Computed values

monoclinic ZrO₂, F_O–Hᵢ complex, charge +1, spin 1/2, on the O site with 3 Zr at a mean 2.09 Å, about C1 symmetry, nucleus: Zr with 7 O at 2.07 to 2.31 Å, 3.31 Å from the atom with the most spin; DD-PBE0 on HSE06 geometries (remark: hardly checked against measurements for such a metal; this charge is never the stable one; much of the isotropic part may be the PAW potential's error; the isotropic part is numerically unsure by about 3 MHz; the orbital term is left out, and may be large; the isotropic part lacks core polarization); a_iso(⁹¹Zr) 10.4 MHz
monoclinic HfZrO₄ (Pc), V_O–Hᵢ complex, polar orthorhombic phase, Hf and Zr in alternate (001) planes, charge -2, spin 1/2, on the O site with 1 Hf and 2 Zr at a mean 2.11 Å, about C1 symmetry, nucleus: Zr with 1 H at 1.99 Å and 6 O at 2.12 to 2.48 Å, with the most spin; PBEsol on HSE06 geometries (remark: hardly checked against measurements for such a metal; much of the isotropic part may be the PAW potential's error; the isotropic part is numerically unsure by about 3 MHz; the orbital term is left out, and may be large; the isotropic part lacks core polarization); a_iso(⁹¹Zr) -65.6 MHz